With r²SCAN, we obtain for MgMnSi [P4/nmm] (-1.2% uniaxial strain along [001]) (remark: doubtful) a cell volume per atom of 15.7 Å³/atom.